{"compound": "(101)-oriented Sn₃NiY surface", "space_group": "Cmmm", "system": "without spin polarization", "method": "DFT (r2SCAN)", "surface energy [J/m²]": 0.91}
{"compound": "Ti6Ta3Au4C6", "space_group": "R-3m", "method": "DFT (r2SCAN)", "net magnetic moment [μB per atom]": 0.00}